DFT results

binary-encounter-Bethe (BEB) theory on Hartree-Fock orbitals with an ωB97M-V threshold gives gaseous COS (name: carbonyl sulfide) a maximum total ionisation cross section by electron impact of 5.76 Å². r2SCAN+rVV10 predicts that ZrCl$_4$ on clean InP(110) (non-dissociative adsorption, θ = 0.68 nm⁻²) has a surface deformation energy of 0.61 eV, an energy cost of distorting the adsorbate from its free geometry to its adsorbed geometry of 2.45 eV, an interaction energy between the distorted adsorbate and distorted surface of -4.59 eV, a nonlocal vdW term of the adsorption energy of -0.45 eV, a ZPE change on adsorption of 0.01 eV and a highest-frequency harmonic mode of the adsorbate of 376 cm-1. DFT (PBEsol) gives Cu_6 supported on single-layer h-BN (not reacted with the substrate) (remark: the same calculation in r2SCAN+rVV10 missed its lab check; the flat form isn't level) an energy of the heaped or upright form less the flat-lying form of -0.39 eV. rev-vdW-DF2 gives adsorbed NH$_3$ on ε-TaN(10$\bar{1}$1) (N termination) (remark: this method missed its lab check) a binding energy to the surface (negative if bound) of -1.69 eV. transition-state theory on RPBE//r2SCAN+rVV10 gives the etch step (*O)3Si(CF3) + HCl(g) → (*O)3SiCl + CHF3(g) (HCl replacing CF3) on (101)-oriented α-cristobalite SiO$_2$ with 4.9 single surface silanol groups per square nanometer (simulation box with 1.63 nm² in-plane area) (remark: r2SCAN+rVV10 missed its lab check on barriers) a common logarithm of the rate in s⁻¹ per empty site for crossing the barrier from the gas at 1 Torr and 25 °C of -43.6, a common logarithm of the rate in s⁻¹ per empty site for crossing the barrier from the gas at 1 Torr and 250 °C of -23.6 and a common logarithm of the rate in s⁻¹ per empty site for crossing the barrier from the gas at 1 Torr and 600 °C of -12.8. RPBE ΔSCF on r2SCAN+rVV10 geometries predicts that a C atom (bonded to 3 H and Si; one of 3 alike) of intact adsorbed SiMe3Cl on (2×2)-O_fcc/Ir(111) at θ_O = 0.25 (coverage 0.98 × 10¹⁴ cm⁻²) (remark: not checked against measurements; at best metastable, as a reacted form is lower; the hole is probably overscreened in this small cell) has a ΔBE(C 1s) vs. C bonded to 3 H and Si in Me3SiCl(g) after adding Φ of the adsorbate-free surface of -0.44 eV. r2SCAN+rVV10 predicts that wurtzite Al0.67Sc0.33N with Zn on 4.17% of the cation sites and Ti on 4.17% of the cation sites (stress-free, one quasi-random Al28Sc16Ti2Zn2N48 cell) has a mean net Bader charge of Al of 2.49 e, a mean net Bader charge of Sc of 1.88 e, a mean net Bader charge of Ti of 2.03 e, a mean net Bader charge of Zn of 1.08 e and a mean net Bader charge of N of -2.21 e. PBE0-D3(BJ)/SMD//B3LYP-D4 with 12 explicit outer waters gives [Co(H$_2$O)$_6$]²⁺ + C$_3$H$_5$O$_3$⁻ = [Co(C$_3$H$_5$O$_3$)(H$_2$O)$_5$]⁺ + H$_2$O (aqueous) (ligand, in any protonation state: L-lactate) (remark: the same calculation in ωB97M-V/SMD missed its lab check; the method's mean absolute error on like measurements is 2.2 log units) a log10 K$_{assoc}$ at T = 25 °C of 4.2.